First-principles data

Task: estimate the PBEsol result for a single Ru adatom on the Ru_0.75Ga_0.25 surface alloy on Ru(0001) (alloyed in the top layer only) (remark: functionals disagree on its spin; the added element's arrangement is assumed).
Answer: adatom–Ru bond length (shortest) at the lowest-barrier diffusion transition state 2.24 angstrom, perpendicular height at the transition state for the most favourable hop, referenced to the clean surface's highest atom 1.49 angstrom, Bader charge at the transition state for the most favourable hop -0.13 e and unsigned Hirshfeld spin moment of the adatom in the transition state for the easiest hop 0.00 Bohr magnetons